## diamond cubic Si (Fd-3m), Se–Se complex (Se(Si)–Se(Si)), charge +1, spin 1/2, about D3d symmetry, nucleus: Si with 4 Si at 2.35 to 2.37 Å, 2.35 Å from the atom with the most spin, mean of 12 alike
hybrid DFT (HSE06) results
remark: probably depends on the cell's size; sensitive to the k-mesh; the isotropic part lacks core polarization
principal ²⁹Si hyperfine value (smallest in size): 2.88 MHz
principal ²⁹Si hyperfine value (middle in size): 3.57 MHz
principal ²⁹Si hyperfine value (largest in size): 4.06 MHz

## hafnon (HfSiO4), vacancy–Si complex (Vac(O)–Si(Hf)), charge -1, spin 1/2, about C1 symmetry, nucleus: Si with 3 O at 1.74 to 1.76 Å, part of the defect and with the most spin
hybrid DFT (HSE06) results
remark: the isotropic part lacks core polarization
principal ²⁹Si hyperfine value (smallest in size): -2355 MHz
principal ²⁹Si hyperfine value (middle in size): -2357 MHz
principal ²⁹Si hyperfine value (largest in size): -2505 MHz